With DFT (PBEsol), we obtain for neutral tellurium on the scandium site (next to 1 As, 2 Ge and 3 Te) in Sc6GeAs2Te3 [P-1, No. 2] (supercell of 36 atoms) an electronic DOS in a window of about ±0.4 eV centered on the Fermi energy of 0.379 states/eV per atom.
With DFT-LDA, we obtain for Sn3Ge2Si [Cm] (remark: doubtful: it includes the strain energy of another functional's geometry) a ΔH_f of 0.06 eV/atom.